KBaAg₅Al₅(011) (Amm2) by RPBE -> activation barrier Ea for NH₃(ads) dissociation calculated with the RPBE functional 1.16 eV, Ea(NH₃(g) dissociative adsorption, RPBE) 0.85 eV, DFT-RPBE energy of side-by-side NH₃ dissociation products -0.45 eV, transition-state energy ETS for dissociative adsorption of NH₃ with the RPBE functional 0.85 eV, adsorption energy of intact NH₃ (RPBE) -0.31 eV